Calculated properties

compound; space group; case; theory; result
MgLa2Ga2; -; slab model of the (100) surface, about 8 Å thick (on the ordered crystal's own axes), with Si for the outermost Ga; HSE06; WF 2.49 eV
Ti3VC3; Cmcm; Ta substituting for Ti (site 2 of 2), 1 in 12; HSE06; energy of substitution -0.05 eV
Sc5Al3N8; R-3m; -; HSE06; "calculated widest DOS gap near the Fermi level EF 1.506 eV; calculated ε(lowest unoccupied) − ε(highest occupied) 1.506 eV"
Be3SeS2; No. 12; -; PET-OMat-S+D3(BJ) (machine-learned potential); formation enthalpy -0.91 eV atom⁻¹
Sr3Pd2As3; Cmcm; -; PBEsol; lowest ω_opt(Γ) (< 0 if imaginary) 45.20 cm-1
ZrPd4Zn5; P4/mmm; neutral Pd vacancy (next to 5 Pd, 8 Zn and 1 Zr), 40-atom cell; TM; density of states within about 0.4 eV of the Fermi energy 0.454 states/eV per atom
Sc3Pt3CuGe2(10-10) slab; No. 189; 11.4 Å film; r2SCAN+SOC; WF 3.96 eV
Hf5MoRu4(101) slab; No. 123; 12.6 Å film; PET-OMAD-S (machine-learned potential); surface formation energy 2.83 J/m2